C, sheet, -1.5% biaxial strain in its plane by rVV10 => theoretical band gap 0.00 eV
Ni3Al4 (C2/m), -0.5% uniaxial strain along [001] by DFT-PBE => largest Ni–ligand distance in the first coordination shell 2.519 Å, strain averaged over the two transverse directions 0.268 %
Mg4VN4 (P-43m) by DFT-PBEsol => unit-cell parameter a 4.777 Å, ρ 3.111 g/cm^3, mean nearest-neighbour distance 2.044 Å
ordered W0.5Mo0.5S2, nanosheet by DFT-PBEsol (remark: doubtful: the gap is so narrow that the bands may be crossed or inverted) => theoretical direct band gap 0.041 eV
Sc6InN7 (R-3m, No. 166) by PET-MAD-S 1.6 (machine-learned potential) => c44 136.0 GPa
TiMoN2 (P63/mmc) by AM05 => DOS near E_F (about ±0.2 eV) 0.578 states/eV per atom
ordered CuCd0.5Zn0.5O2 (Pm, No. 6) by SevenNet-l3i5 (machine-learned potential) => bulk elastic modulus 104 GPa
La2YTi3O9 (P-3m1, No. 164), at 8 gigapascals by DFT-PBE => DOS near E_F (about ±0.4 eV) 0.397 states/eV per atom
Al2PAs (Cm) by HSE06@PBE => theoretical band gap 2.12 eV
Co3Pd5Ni2 (P3m1, No. 156) by SevenNet-0 (machine-learned potential) => volume 13.4 Å³/atom
W2MoGe2Si4 (C2/m, No. 12) by DFT (r2SCAN) => theoretical band gap 0.00 eV
SnSeTe, nanosheet, biaxially strained in plane by +1.2% by MACE-MPA-0 (machine-learned potential) => strain energy per atom 2.415 meV per atom, mean in-plane 2D stress (positive = tensile) 0.672 N/m